Computed values

MACE-MPA-0 (machine-learned potential) predicts that Ti₅ZnGa₂ (I4/mmm, No. 139) has a K0 of 115 GPa. DFT (PBEsol) gives the CaMgGa₂(110) surface (Fm3̄m, No. 225) (9.8 Å thick film) a surface energy σ of 0.75 J/m². rev-vdW-DF2 gives Bi substituting for Hf (next to 3 N) in Hf3Zr3CN3 (Cm) (1 in 9) (remark: doubtful: it includes the strain energy of another functional's geometry) an energy of substitution of 2.29 eV. HSE06 hybrid DFT gives Br_S in YAgSSe (R3̄m, No. 166) (1/8 substitution) a calculated largest Eg near the Fermi energy of 2.370 eV and a calculated energy gap between occupied and unoccupied states of 0.000 eV. DFT (PBEsol) gives a (110) thin film of Sn₃AsTe₂ (≈12-Å-thick layer with the outermost Sn substituted by Ti, indices in the ordered crystal's lattice basis) an average distance from each atom to its closest neighbor of 2.766 angstrom, a vertical distance between the top and bottom atoms of 9.306 angstrom and a separation between a replacement atom and the closest atom in the rest of the thin film of 2.640 angstrom. HSE06 hybrid DFT gives the LaPb(001) surface (I4₁/amd, No. 141) (22.1 Å thick film) a DOS near EF (about ±0.2 eV) of 0.437 states/eV per atom. r2SCAN meta-GGA predicts that a neutral In vacancy (site 3 of 3) in In3Al4P6As (Cm) (42-atom cell) (remark: doubtful: the moment doesn't fit the electron count, so bands are partly filled on this k-mesh) has a total magnetization of the cell of 2 μB and a maximum local spin moment of 0.454 μB. HSE06 hybrid DFT gives a (001) thin film of ZrTa₈Nb₂ (≈7-Å-thick layer with the outermost Ta substituted by Hf, indices in the ordered crystal's lattice basis) a calculated bandgap of 0.00 eV. HSE06 hybrid DFT predicts that the MoCu₄(110) surface (I4/mmm, No. 139) (3.6 Å thick film) (remark: doubtful: it includes the strain energy of another functional's geometry) has a surface energy σ of 1.66 J/m². r2SCAN+rVV10 gives Au_Pd in RhPdGa (I4mm, No. 107) (1/9 substitution) a DOS near EF (about ±0.4 eV) of 0.578 states/eV per atom. DFT (PBEsol) predicts that the (100) facet of ferruccite (sodium fluoroborate) (10.2 Å thick film) has a calculated Eg^dir of 7.867 eV. DFT (PBEsol) gives the Zr₅Al₃(101) surface (I4/mcm, No. 140) (9.6 Å thick film) a WF of 3.83 eV. In experiments on Zr5Al3 (phase not stated), the work function is 3 eV (1550 K, approximate).